Calculations on hexagonal ThFe3Co2 in P6/mmm, hexagonal with r2SCAN yield a mean energy for a set of vacant lattice sites of 1.94 eV.

With r2SCAN, we obtain for cubic YTc2 in Fd-3m, cubic a mean energy for a set of vacant lattice sites of 2.53 eV.

With r2SCAN, we obtain for Nb2FeNiSi2 in Pmc21 a mean energy for a set of vacant lattice sites of 2.14 eV.

With r2SCAN, we obtain for orthorhombic Zr3NbMoMnGe3 in Imm2, orthorhombic a mean energy for a set of vacant lattice sites of 2.40 eV.

With r2SCAN, we obtain for Hf5Si4 in Pnma a mean energy for a set of vacant lattice sites of 2.16 eV.

With PBEsol, we obtain for hexagonal ScZrRe3Al in P6_3mc, hexagonal a mean energy for a set of vacant lattice sites of 3.43 eV.

Calculations on Ta3Ge in I-4 with r2SCAN yield a mean energy for a set of vacant lattice sites of 2.23 eV.

With r2SCAN, we obtain for HfNb3Mn4Fe2Si2 in Cm a mean energy for a set of vacant lattice sites of 2.76 eV.

Calculations on orthorhombic Hf3RuSi3 in Cmcm, orthorhombic with r2SCAN yield a mean energy for a set of vacant lattice sites of 2.46 eV.

Calculations on Zr3TiWMnGe3 in Immm with r2SCAN yield a mean energy for a set of vacant lattice sites of 2.50 eV.

With r2SCAN, we obtain for rhombohedral Sc6Cu6Be14Zn3 in R-3m, rhombohedral a mean energy for a set of vacant lattice sites of 1.75 eV.

With r2SCAN, we obtain for YGe2 in Cmcm a mean energy for a set of vacant lattice sites of 1.53 eV.

With r2SCAN, we obtain for monoclinic La6AgBi5 in C2/m, monoclinic a mean energy for a set of vacant lattice sites of 2.08 eV.

Calculations on ZrNbNi3Si in R3m with r2SCAN yield a mean energy for a set of vacant lattice sites of 1.98 eV.

Calculations on orthorhombic Ti5Si4 in Pnma, orthorhombic with r2SCAN yield a mean energy for a set of vacant lattice sites of 2.16 eV.

Calculations on tetragonal Fe7Al in I4/mmm, tetragonal with r2SCAN yield a mean energy for a set of vacant lattice sites of 1.93 eV.

With r2SCAN, we obtain for Zr3Ni2Si3 in Cmcm a mean energy for a set of vacant lattice sites of 2.35 eV.

Calculations on Ti7WRu6 in R-3 with r2SCAN yield a mean energy for a set of vacant lattice sites of 1.87 eV.

With r2SCAN, we obtain for orthorhombic Y7Co6Al5 in Pmc2_1, orthorhombic a mean energy for a set of vacant lattice sites of 0.20 eV.

With r2SCAN, we obtain for Fe4Co3Pt in R-3m a mean energy for a set of vacant lattice sites of 1.03 eV.

Calculations on hexagonal Mg2RhSi in P6_3/mmc, hexagonal with r2SCAN yield a mean energy for a set of vacant lattice sites of 1.61 eV.

Calculations on tetragonal ScTaGe in I4/mmm, tetragonal with r2SCAN yield a mean energy for a set of vacant lattice sites of 2.36 eV.

Calculations on hexagonal Nb2Fe3Al in P6_3/mmc, hexagonal with r2SCAN yield a mean energy for a set of vacant lattice sites of 2.77 eV.

Calculations on L10 MnAl with r2SCAN yield a mean energy for a set of vacant lattice sites of 1.84 eV.

With r2SCAN, we obtain for tetragonal ZrBe2 in I4_1/amd, tetragonal a mean energy for a set of vacant lattice sites of 2.24 eV.

With r2SCAN, we obtain for TiCoRu2Al2 in P3m1 a mean energy for a set of vacant lattice sites of 2.37 eV.

With r2SCAN+rVV10, we obtain for RhBi2 in P-1 a mean energy for a set of vacant lattice sites of 1.44 eV.

Calculations on TiTa3Ni12 in P4/mmm with r2SCAN yield a mean energy for a set of vacant lattice sites of 1.83 eV.

With r2SCAN, we obtain for hexagonal Zr4Mn3Fe3Co2 in P-6m2, hexagonal a mean energy for a set of vacant lattice sites of 2.71 eV.

With r2SCAN, we obtain for cubic V4Mn3Co in Im-3m, cubic a mean energy for a set of vacant lattice sites of 2.38 eV.

Calculations on Sc5Pd4Pt5ZnSn4 in I-4 with r2SCAN yield a mean energy for a set of vacant lattice sites of 0.82 eV.

Calculations on orthorhombic Zr3Al2Si in Cmcm, orthorhombic with r2SCAN yield a mean energy for a set of vacant lattice sites of 2.70 eV.